Calculated properties

With HSE06, we obtain for the (110) surface of La8AgCu2 [C2/m] (14.9 Å film) a work function of 2.68 eV.